Formula, Symmetry, Functional, Calculated energy band gap [eV]
Ag1 Ga1 Sc1 Y1, "F-43m, no. 216", r²SCAN, 0.00